DFT results

Al₄Co₃Ti₈ in P4̄m2
functional: DFT-r2SCAN
states at the Fermi level: 0.60 per eV per atom

Ag₄SiSe₄ in Cm
functional: DFT-r2SCAN
elastic constant (C44): 14.6 GPa
elastic constant (C55): 15.6 GPa
elastic constant (C66): 12.1 GPa
elastic constant (C15): 2.6 GPa
elastic constant (C25): 5.5 GPa
elastic constant (C35): 0.5 GPa

AgNa₄F₅ in Immm
functional: DFT-r2SCAN
electrons per atom (filled shells, Ag 4d): 9.9
band centre from the valence band top (filled shells, Ag 4d): -1.54 eV
electrons per atom (filled shells, F 2p): 5.8
band centre from the valence band top (filled shells, F 2p): -3.71 eV

Mn₂BiTlCl₈ in P1̄
functional: r2SCAN+U+rVV10
electron density of states mass: 4.2 m_e
effective density of conduction states at 300 K: 2.2e+20 per cm³
distance to the next conduction band of its spin: 0.15 eV
hole mass: 3.1 m_e
hole density of states mass: 5.1 m_e
effective density of valence states at 300 K: 2.9e+20 per cm³

Ir₂Co₇Fe in P1̄
functional: DFT-r2SCAN
states at the Fermi level per eV per atom of its element (Fe 3d): 0.44
states at the Fermi level per eV per atom of its element (Co 3d): 0.64
states at the Fermi level per eV per atom of its element (Ir 5d): 0.48

CaMo₂O₁₀P₂ in C2/c
functional: r2SCAN+U
mean Bader charge (Ca): 1.71 e
mean Bader charge (Mo): 2.38 e
mean Bader charge (P): 3.88 e
mean Bader charge (O): -1.42 e

Sc₂MgBr₆ in C2/m
functional: r2SCAN+rVV10
hole mass (along a): 2.0 m_e
hole mass (along b): 2.2 m_e

C₄H₁₄N₂O₁₀Te₂V₂ in P1̄
functional: r2SCAN+U+rVV10
electrons per atom (filled shells, C 2p): 3.0
band centre from the valence band top (filled shells, C 2p): -4.42 eV
electrons per atom (filled shells, O 2p): 4.9
band centre from the valence band top (filled shells, O 2p): -2.38 eV
electrons per atom (filled shells, Te 5s): 1.4
band centre from the valence band top (filled shells, Te 5s): -8.00 eV

CsGaUO₁₀P₂ in P1̄
functional: DFT-r2SCAN
electron density of states mass: 28 m_e
effective density of conduction states at 300 K: 3.8e+21 per cm³
distance to the next conduction band: 0.09 eV
hole mass: 13 m_e
hole density of states mass: 9.0 m_e
effective density of valence states at 300 K: 6.8e+20 per cm³

FeBiSbO₆ in P312
functional: r2SCAN+U
absorption of a small sphere in water (400 to 700 nm): 9.3 μm²/μm³
absorption of a small sphere in water (700 to 1350 nm): 13 μm²/μm³

CdPbS₂ in R3̄m
functional: DFT-r2SCAN
formation energy: -0.68 eV/atom

Pd₂₁Mg₂P₆ in Fm3̄m
functional: DFT-r2SCAN
interband ε2 (3 eV): 9.0
interband ε2 (5 eV): 6.0

ScY₃Rb₄S₈ in R3̄m
functional: r2SCAN+rVV10
electron density of states mass: 0.81 m_e
effective density of conduction states at 300 K: 1.8e+19 per cm³
distance to the next conduction band: 0.04 eV
hole mass: 0.88 m_e
hole density of states mass: 1.8 m_e
effective density of valence states at 300 K: 5.9e+19 per cm³

La2Sc2As2O in I4/mmm
functional: DFT-r2SCAN
colour CIELAB (L*): 58
colour CIELAB (a*): 18
colour CIELAB (b*): -5
colour CIELAB (C*): 19

Rb₄OSe in Fddd
functional: r2SCAN+rVV10
mean Bader basin volume (Rb): 29.7 Å³
mean Bader basin volume (O): 25.7 Å³
mean Bader basin volume (Se): 50.4 Å³

TlK₂Br₃ in Immm
functional: r2SCAN+rVV10
theoretical least direct gap with spin-orbit coupling: 3.52 eV